Computed values

According to r²SCAN on HSE06 geometries, a pair made of a missing oxygen atom and a missing oxygen atom (v_O–v_O) in theta-Al2O3 (charge -1, spin 1/2, on the O site with 3 Al at a mean 1.83 Å and the O site with 3 Al at a mean 1.79 Å, about C1 symmetry, nucleus: Al with 3 O at 1.80 to 1.91 Å, 2.97 Å from the atom with the most spin) (remark: the isotropic part lacks core polarization) has an isotropic ²⁷Al hyperfine coupling a of 165 MHz and an axial ²⁷Al hyperfine coupling b (A∥ = a + 2b) of 11.2 MHz.
At the DFT-HSE06 level, sulfur substituting for oxygen (S_O) in ordered Hf0.5Zr0.5O2 (Pc) (polar orthorhombic phase, Hf and Zr in alternate (001) planes, charge +1, spin 1/2, on the O site with 2 Hf and 1 Zr at a mean 2.11 Å, about C1 symmetry, nucleus: O with 2 Hf at 2.07 to 2.20 Å and 1 Zr at 2.17 Å, 2.6 Å from the atom with the most spin) (remark: this charge is never the stable one; the sign means little, as η is near 1) shows a quadrupole coupling eQVzz/h of ¹⁷O of -1.05 MHz and a field-gradient asymmetry η of 0.99.
At the r²SCAN+rVV10//rev-vdW-DF2 level, dissociation of adsorbed Si3H8 into SiH3SiHSiH3* and H* on Si-terminated NbSi2(10-12) bearing 7.8 CH3 per nm² (1.53 nm² cell) (remark: the same calculation in rev-vdW-DF2 missed its lab check on clean surfaces' barriers; the surface itself rearranges; the layer rearranges into a higher form than its reference, and a lower one may exist; an adsorbed state may be short-lived; the barrier may be too high, as the path starts above the reactants' lowest state; may include a further rebuilding of the surface) shows a reverse activation barrier from the separately adsorbed products of 1.08 eV.
At the DFT-HSE06 level, F on O's site next to N on O's site in rutile SnO2 (P42/mnm) (charge +1, spin 1/2, about C2v symmetry, nucleus: Sn with 4 O at 2.01 to 2.05 Å, 1 N at 2.09 Å and 1 F at 2.24 Å, 2.09 Å from the atom with the most spin, mean of 2 alike) (remark: the isotropic part lacks core polarization) shows an isotropic ¹¹⁹Sn hyperfine coupling a of 430 MHz and an axial ¹¹⁹Sn hyperfine coupling b (A∥ = a + 2b) of 10.1 MHz.
According to DFT-r2SCAN, a hydroxyl's O at interstitial H (charge +1) in amorphous In-Zn oxide (In:Zn = 1:2) (remark: such values missed their lab check; a learned potential made the glass; some sites aren't minima in HSE06; some sites include a lasting rearrangement of the glass) has a size of the quadrupole coupling C_Q of ¹⁷O (mean over the 9 sites where it's bonded to 1 In and 2 Zn) of 5.32 MHz and a size of the quadrupole coupling C_Q of ¹⁷O (mean over the 6 sites where it's bonded to 3 Zn) of 4.23 MHz.
According to binary-encounter-Bethe (BEB) theory on Hartree-Fock orbitals with an ωB97M-V threshold, gaseous Co(CO)2 (name: dicarbonylcobalt) (remark: not checked against measurements) has a total electron-impact ionization cross section at 8 eV of 0.165 Å² and a total electron-impact ionization cross section at 12 eV of 0.796 Å².
According to DFT-r2SCAN, interstitial Ga in zinc-blende GaP (F-43m) (net spin 0 μB at charge +1 and 1 μB at charge 0) (remark: one charge is never the lowest (negative U); from an extrapolated curve; such values missed their lab check) has a relaxation energy (charge 0, from the geometry of charge +1) of 0.58 eV.
According to HSE06 on r²SCAN+rVV10 geometries, rs-AlN with 4.17 cation% In and 4.17 cation% La (stress-free, one quasi-random Al44In2La2N48 cell) (remark: not checked against measurements) has a highest filled level relative to the wurtzite phase's (aligned at the anions) of 0.43 eV and a lowest empty level relative to the wurtzite phase's (aligned at the anions) of 0.92 eV.
At the r²SCAN+rVV10 level, a shorted capacitor of polar (Pca21) Hf0.5Zr0.5O2 (001) between W(110) electrodes (8 cation planes thick, ordered alloy, bcc W strained to fit the film, abrupt single-domain model, polarization counted from cubic fluorite, polarized from bottom to top, with one added H atom between cation planes 6 and 7 from the bottom, one per 79 Å², neutral cell, planes counted from the interface that the polarization points away from) (remark: not checked against measurements) shows an out-of-plane polar cation-anion offset in cation plane 2 of 0.27 Å, an out-of-plane polar cation-anion offset in cation plane 3 of 0.29 Å, an out-of-plane polar cation-anion offset in cation plane 4 of 0.29 Å, an out-of-plane polar cation-anion offset in cation plane 5 of 0.29 Å, an out-of-plane polar cation-anion offset in cation plane 6 of 0.32 Å and an out-of-plane polar cation-anion offset in cation plane 7 of 0.37 Å.
At the PBEsol on r²SCAN geometries level, the Si primary knock-on atom (PKA) in SiO2 (α-quartz structure, bonded to 4 O, 180-atom cell at 0 K, kicked about 3° off [10-10], 50° from pointing at a bonded neighbour, on a line that passes 1.0 Å from the O atom 4.0 Å ahead, one trajectory after a recoil of 35.7 eV) (remark: not checked against measurements) shows an energy stored in the relaxed damage of 6.19 eV.
At the DFT-r2SCAN level, a pair made of a missing zinc atom and aluminum substituting for zinc (v_Zn–Al_Zn) in cubic ZnS (in the lowest form on its migration path) (remark: not checked against measurements) shows a relaxation volume (charge -1, Fermi level at the valence band top) of -9.0 Å³ and a relaxation volume (charge -1, Fermi level at the conduction band bottom) of -18.4 Å³.
According to r²SCAN+rVV10, a shorted thin-film capacitor of wurtzite-structured Al0.67Sc0.33N(0001) with Ti-terminated TiN(111) as top and bottom electrodes (8 cation planes thick, ordered alloy with zigzag chains of the rarer cation, rock-salt TiN strained to fit the film, abrupt single-domain model, with Sc in place of all the outermost cations at its top interface, polarized toward the top interface, planes counted from the interface that the polarization points away from) (remark: not checked against measurements; the electrode is strained by up to 5.6%) has an out-of-plane polar cation-anion offset in cation plane 7 of 0.52 Å and an out-of-plane polar cation-anion offset in cation plane 8 of 0.00 Å.